Calculated properties

formula & space group & system & method & remark & result \\
\hline
one scandium atom on an unsupported, defect-free monolayer of 1T-PtS₂ & - & - & rev-vdW-DF2 on r2SCAN+rVV10 geometries & the same calculation in r2SCAN+rVV10 missed its lab check; at its deepest site the atom has taken the place of one Pt, which it pushed off & binding energy (at its deepest site, against the free atom, positive if bound) 5.88 eV \\
reaction Rh(hfac)(CO)2* → Rh(CO)2* + hfac* on Rh(211) precovered with 5.6 CO per nm² & - & 1.78 nm² cell, hfac: hexafluoroacetylacetonate & harmonic transition-state theory on rev-vdW-DF2 & this method missed its lab check on clean surfaces' barriers; the barrier may be too high, as the path starts above the reactants' lowest state; DFT didn't follow the whole path; may be too fast, as any rise to the separated fragments isn't counted & log10 of the forward rate constant in s⁻¹ (200 °C) 0.8; log10 of the forward rate constant in s⁻¹ (300 °C) 3.0; log10 of the forward rate constant in s⁻¹ (400 °C) 4.6; log10 of the reaction probability per collision from the gas (300 °C, if the layer doesn't block it) 0.0 \\
amorphous In-Ga-Zn-O (In:Ga:Zn = 5:1:3) & - & In atom (bonded to 5 O and 1 H; to 6 O without the defect; 1.89 Å from the defect) at interstitial H (charge -1; as H on metal; nearest metals Zn at 1.7 Å, In at 1.9 Å, Zn at 2.6 Å, In at 3.2 Å and In at 3.3 Å) & LAK on r2SCAN geometries & such values missed their lab check, which had only other elements; a learned potential made the glass; usually not the lowest form at this charge; includes a lasting rearrangement of the glass & quadrupole coupling C_Q of ¹¹⁵In 178 MHz \\
protolytic elimination of CH₄ from Pt(CH₃)(NH₂)(CO)₂ + NH₃ to form Pt(NH₂)₂(CO)₂ in the gas phase & - & - & CCSD(T)//ωB97X-D3(BJ) & the same calculation in ωB97M-V missed its lab check on transition metals' reaction enthalpies & reaction enthalpy at 298 K 5.4 kJ/mol \\
GaInO₄Zn & R3m & antimony on the zinc site, ordered model, q = +2, 1 unpaired electron(s), no phonon–free-carrier scattering, 1×10²⁰ cm⁻³ defects, direction-averaged & HSE06 (partly with r2SCAN force constants) + T-matrix and Boltzmann transport & the same calculation in r2SCAN missed its lab check on dopants that give free carriers; the defect's scattering is probably a little low; leaves out scattering by the defect's spin or reorientation; the real, disordered material conducts heat much less well; probably a little high, from the phonon mesh & reduction of the lattice thermal conductivity at 300 K 49 %; added thermal resistivity at 300 K 39 m K/kW \\
CMo & P6̄m2 & vacancy-assisted palladium migration, C-site species + V_C pair, chemical-potential range cut off by elemental precipitation or spontaneous vacancies, stability against other compounds not imposed & RPBE on r2SCAN geometries & the same calculation in r2SCAN missed its lab check; an upper bound; diffusion in real samples may be far faster & activation energy of diffusion with equilibrium vacancies (Mo-rich) 3.45 eV; activation energy of diffusion with equilibrium vacancies (C-rich) 3.82 eV \\
SiTi & Pnma & zirconium on the silicon site, rich limits from the elemental reference phases or the onset of spontaneous vacancy formation, neglecting secondary compound phases & optB86b-vdW on r2SCAN geometries & not checked against measurements & solution energy (Ti-rich, Zr from bulk Zr) 2.02 eV; solution energy (Si-rich, Zr from bulk Zr) 3.56 eV \\
diamond-cubic Ge & Fd3̄m & pair made of substitutional indium and interstitial fluorine, global-minimum configuration found for each charge state & HSE06 & - & lowest principal value of the elastic dipole (positive if it expands the crystal) (charge 0) 9.1 eV; middle principal value of the elastic dipole (positive if it expands the crystal) (charge 0) 10.1 eV; highest principal value of the elastic dipole (positive if it expands the crystal) (charge 0) 16.3 eV \\
NH₂* on Ru(0001) bearing 3.1 pre-adsorbed N,N′-dimethylacetamidinate (Me-amd) ligands per nm² & - & 1.59 nm² cell, Me-amd: N,N'-dimethylacetamidinate & rev-vdW-DF2 & this method missed its lab check on clean surfaces; the clean surface's cell may differ in width & change in adsorption energy from the clean surface (positive if weaker) 0.33 eV \\
c-Si & - & pair made of substitutional germanium and interstitial fluorine, spin state with total moment 1 μB for defect charge 0 and 0 μB for defect charge -1, metastable form of the defect at charge 0 & HSE06 & one charge is never the lowest (negative U); the pair isn't bound at some charges; from an extrapolated curve; such barriers missed their lab check, and real ones can be far lower & Marcus capture barrier (electron capture at charge 0) 1.05 eV; classical capture barrier from the configuration-coordinate curves (hole capture at charge -1) 0.02 eV; Marcus capture barrier (hole capture at charge -1) 0.03 eV \\
gas-phase protolysis Ni(CH2CHCH2)Cp + HN(CH3)2 → Ni(N(CH3)2)Cp + CH3CHCH2 & - & - & ωB97X-D3(BJ) & - & Ni-C distance (reacting bond in the first reactant) 1.94 Å; Ni-C Mayer bond order (reacting bond in the first reactant) 1.96; Hirshfeld charge on the Ni in the first reactant 0.10 e; H-N distance (reacting bond in the second reactant) 1.01 Å; H-N Mayer bond order (reacting bond in the second reactant) 0.98 \\
rutile GeO2 & P42/mnm & Al on Ge's site next to Al on Ge's site, in its lowest form at each charge & HSEsol & the supercell may bias an open shell's anisotropy; not checked against measurements & lowest principal value of the elastic dipole (positive if it expands the crystal) (charge -1, Fermi level at the valence band top) -3.2 eV; middle principal value of the elastic dipole (positive if it expands the crystal) (charge -1, Fermi level at the valence band top) -0.7 eV; highest principal value of the elastic dipole (positive if it expands the crystal) (charge -1, Fermi level at the valence band top) 3.6 eV \\
amorphous In-Ga-Zn-O (In:Ga:Zn = 4:1:1) & - & O atom (bonded to 4 In; 2.80 Å from the defect) at an O vacancy holding two H (charge 0; as two H on metals; the missing O was bonded to 4 In; nearest metals In at 2.1 Å, In at 2.2 Å, In at 2.3 Å, In at 2.4 Å and Ga at 3.2 Å) & HSE06 on r2SCAN geometries & such values missed their lab check; a learned potential made the glass; the sign means little, as η is near 1 & quadrupole coupling C_Q of ¹⁷O -2.93 MHz \\
zinc-blende GaAs & F-43m & B on Ga's site next to a vacancy of As, net spin 0 μB at charge +1 and 1 μB at charge 0, in a metastable form at charge 0 & DD-r2SCAN & such barriers missed their lab check, and real ones can be far lower & classical capture barrier from the configuration-coordinate curves (electron capture at charge +1) 0.34 eV; Marcus capture barrier (electron capture at charge +1) 0.08 eV; Marcus capture barrier (hole capture at charge 0) 0.91 eV \\
a free-standing (100) film of 6 cation layers cut from polar orthorhombic (Pca21) ZrO2 & - & polar axis c, 1×2 cell, bare, doped with 1 La for Zr and 1 F for O per 51 Å² cell, dopants in the outermost cation layer & one-shot HSE06 on r2SCAN+rVV10 orbitals and geometries & not checked against measurements; the doped film is only metastable & solution energy (taking up hexagonal La2O3 and HF and giving off monoclinic ZrO2 and H2O) -2.354 eV per La \\
surface reaction N₂H₄(ads) → NH₂NH(ads) + H(ads) on Mo(110) precovered with 2.3 ethylcyclopentadienyl groups per nm² & - & slab area 1.75 × 10⁻¹⁴ cm² per cell & RPBE//rev-vdW-DF2 & - & activation barrier from the adsorbed reactant 0.85 eV; reverse activation barrier from the separately adsorbed products 1.44 eV \\
B/Ir(100) adlayer system with atomic B & - & slab area 1.19 × 10⁻¹⁴ cm² per cell & rev-vdW-DF2 & the surface itself rearranges & mean formation energy per adsorbate (15.9 per nm², against BH3(g) and H2(g)) -1.79 eV; mean formation energy per adsorbate (20.1 per nm², against BH3(g) and H2(g)) -1.68 eV; mean formation energy per adsorbate (23.5 per nm², against BH3(g) and H2(g)) -1.33 eV \\
N on O's site with added H near the interface of amorphous HfO2 on amorphous In2O3 & - & 5.5 Å into the amorphous In2O3 from interface 1 & HSE06 & one site in one model; its depth differs with its charge & net spin moment (charge state 0) 0.00 μB \\
single interstitial Rh atom in a-In₂O₃ & - & EF at midgap & r²SCAN & not checked against measurements; a learned potential made the glass; charge or spin leaves the guest in some cells & most stable charge state 3 e \\
rutile GeO₂ (P42/mnm) with Zr at 2.08% of the Ge positions and a dopant density of 7.5 × 10²⁰ /cm³ & - & periodic neutral impurities, r2SCAN lattice of the undoped host, spin-orbit coupling neglected & TASK on r2SCAN geometries & not checked against measurements & dopant scattering potential for electrons (rms matrix element times cell volume, between states 0.62 Å⁻¹ apart and 1.07 eV from the band edge) 9 eV Å³ \\
GaP & F4̄3m & S_P substitutional defect at a 30° Shockley partial with P core, Burgers vector 1/6⟨112⟩, line along ⟨110⟩, glide plane (111), core structure: glide set, with its core atoms paired along the line, one defect per 15.4 Å of line & r²SCAN & this method missed its lab check in Si; includes the potential of a charged line, which depends on the cell & binding energy to the dislocation (positive if they attract, Fermi level at mid-gap, charge -1 at the core and +1 in the bulk) 1.18 eV; binding energy to the dislocation (positive if they attract, charge +1) -0.02 eV \\
monoclinic HfO₂ & P2₁/c & pair made of carbon on the oxygen site and yttrium on the hafnium site, charge +2, spin 1/2, on the O site with 3 Hf at a mean 2.08 Å, about C1 symmetry, nucleus: Hf with 6 O at 2.03 to 2.28 Å and 1 C at 2.52 Å, 2.52 Å from the atom with the most spin & PBEsol on HSE06 geometries & the isotropic part lacks core polarization & isotropic ¹⁷⁷Hf hyperfine coupling a 62.3 MHz; axial ¹⁷⁷Hf hyperfine coupling b (A∥ = a + 2b) 6.57 MHz \\
first transition state in the aqueous cleavage of the Si-O bond of SiF2-O in the ring SiF2O(SiH2O)3 (a cluster model of SiO2) by H3PO4 & - & 3 further explicit waters, etchant at 1 mol/L, associative path; at this point: Si-O forms & B3LYP-D4/C-PCM & - & Si-O distance (bond to the leaving group) 1.618 Å; magnitude of the imaginary frequency 113 cm-1; Si-O distance (forming bond) 2.208 Å; angle between the forming bond and the bond to the leaving group 83 degrees \\
F_O in amorphous In-Ga oxide (In:Ga = 1:1) & - & O site originally coordinated by three Ga (1.89, 1.92, 2.20 Å) and one In (2.16 Å) & HSE06 (relaxed in HSE06) & a learned potential made the glass; not checked against measurements; one site in one model & Fermi level, counted upwards from the conduction band minimum, at which the ion takes two electrons and parts into a neutral O vacancy and a distant ion (charge +1) 0.50 eV \\
F_S defect in freestanding single-layer 2H-WS₂ at +2% biaxial strain & - & - & r2SCAN+rVV10 & a lower bound, as the guest's own compounds aren't counted; not checked against measurements & formation energy when neutral (W-rich, with F from F2 gas) -1.43 eV; formation energy when neutral (S-rich, with F from F2 gas) -0.17 eV \\
β-Ga₂O₃ & - & strontium on the gallium site, charge 0, spin 1/2, on the Ga site with 6 O at a mean 2.00 Å, about C1 symmetry, nucleus: Sr with 7 O at 2.25 to 2.95 Å, part of the defect, 2.39 Å from the atom with the most spin & HSE06 & a lower, rearranged state exists; the isotropic part lacks core polarization & isotropic ⁸⁷Sr hyperfine coupling a -4.93 MHz; axial ⁸⁷Sr hyperfine coupling b (A∥ = a + 2b) -4.82 MHz \\
hydroxylated (101) face of α-cristobalite SiO₂ with 4.9 OH nm⁻² present as single silanols & - & band of the bend of OH bonded to Hf (one mode per cell) at the reacting site before the step O-Hf(C5H5)(NMe2)(OH)* + H2O → O-Hf(C5H5)(OH)2* + HNMe2 (earlier: HfCp(NMe2)3 binds at O-H and loses NMe2 as HNMe2, then H2O replaces the grafted group's NMe2 with OH, releasing HNMe2), computational cell 1.6 nm² in area & r2SCAN+rVV10 & not checked against measurements; less sure, as it couples to atoms that were held & infrared intensity (per cell, field normal to the surface) 9.0 km/mol \\
CF₂ on clean IrO₂(110) & - & coverage 0.83 per nm², reacted: split into CF (on Ir and O) and F (on Ir), 1 C-F bond opened & r2SCAN+rVV10 & this method missed its lab check; the thin slab distorts; other products may be lower & reactive adsorption energy from the gas (negative if exothermic) -4.76 eV \\
amorphous In-Ga-Zn-O (In:Ga:Zn = 2:3:1) & - & In atom (bonded to 5 O; to 4 O without the defect; 2.84 Å from the defect) at interstitial H (charge +1; as a hydroxyl; nearest metals Ga at 2.5 Å, In at 2.6 Å, In at 2.8 Å, In at 2.8 Å and In at 3.1 Å) & r²SCAN & such values missed their lab check, which had only other elements; a learned potential made the glass; the sign means little, as η is near 1 & quadrupole coupling C_Q of ¹¹⁵In -249 MHz; field-gradient asymmetry η 0.98 \\
first TS on the Si–O cleavage pathway for F⁻ attack on the SiO₂ model cluster Si(OH)₂F-OSi(OH)₃ in aqueous solution & - & 2 further explicit waters, etchant at 1 mol/L, associative path; at this point: Si-F forms & ωB97M-V/SMD//B3LYP-D4 & - & Si-O Wiberg bond order (bond to the leaving group) 0.71; intrinsic atomic orbital charge on the central Si 1.98 e; intrinsic atomic orbital charge on the leaving O -1.02 e; Si-F Wiberg bond order (forming bond) 0.19 \\
(101̄0) LaCl₃ & - & reaction La(THF)2* + 3 Cl* → La vacancy + LaCl3(THF)2(g) at a top La atom (originally bonded to 8 Cl), periodic surface cell, 1.96 nm² in area & rev-vdW-DF2//r2SCAN+rVV10 & not checked against measurements; a state may be metastable & desorption energy of the etch product 3.84 eV \\
splitting of surface-bound Mo(NH₃)(PF₃)₃ into surface-bound Mo(NH₂)(PF₃)₃ and one hydrogen adatom on the (001) face of beta-Mo₂N terminated by molybdenum and nitrogen & - & - & harmonic transition-state theory on RPBE//rev-vdW-DF2 & only an estimate, as no saddle converged & log10 of the forward rate constant in s⁻¹ (200 °C) 7.6; log10 of the forward rate constant in s⁻¹ (300 °C) 8.3; log10 of the forward rate constant in s⁻¹ (400 °C) 8.9; log10 of the backward rate constant in s⁻¹ (300 °C, per site at unit coverages) -2.1 \\